Crystal; Symmetry; System; Method; Remark; Softest optical mode frequency at q = 0 (negative if unstable) [cm⁻¹]
Pt2PbGa2; P63/mmc; -; HSE06; -; 47.07
Ag3In2Sn3; R-3m; -; HISS; doubtful: it relaxed to a cell whose proportions differ from the given one's by over 8%; -33.19
MgGeH6; R-3; -; SevenNet-l3i5 (machine-learned potential); -; 222.0
TiTa2Mo; P4/mmm; -; EAM (force field); -; 103.2
Y3P2; R-3m; -; PBEsol; -; 86.94
Nb3TiO8; Pmmm; -; MACE-MPA-0 (machine-learned potential); -; -89.30
Co2Pt3Ni2; Cm; -; MACE-MPA-0 (machine-learned potential); -; 75.93
Pd2Pt3Ni2; I4mm; -; PET-OMat-S (machine-learned potential); -; 51.41
NbW2Ge2Si4; Fmm2; -; PBEsol; -; 114.0
Pb5Si4C3; Pm; -; PET-OMat-S (machine-learned potential); -; 26.90
Sr7Bi3O2; I4/mmm; -; r2SCAN; -; 38.11
Mg5PbSSe5; R3; -; PET-OMAD-S (machine-learned potential); -; 37.94
BaNbAs2; P63/mmc; -; SevenNet-l3i5 (machine-learned potential); -; 48.37
C14H16N2O6; P-1; at 2 GPa; rVV10; -; 67.33
C6H4N2Se; P21/c; at 1.5 GPa; PET-OMAD-S+D3(BJ) (machine-learned potential); -; 30.21
TiFeCoIn; F-43m; -; r2SCAN; -; 232.0
PtNi2CuAl4; P4mm; -; PBEsol; -; 75.28
Ca3GeO5; I4/mcm; -; rigid-ion Morse (force field); -; -112.3
TaNb4TiC3; Cm; -; SevenNet-0 (machine-learned potential); -; 112.7
SrAg2F8; I422; -; vdW-DF-cx; -; 41.85
MnRu5Ga4; P4/mmm; -; PBEsol; -; 74.96
Y3InN; Pm-3m; -; SevenNet-l3i5 (machine-learned potential); -; 90.93
UAl3; Pm-3m; +2.25% uniaxial strain along [001], other dimensions held; PBEsol; not the ground state; 173.2
Nb4MnRu; Pmmn; -; PET-OMat-S (machine-learned potential); -; 65.77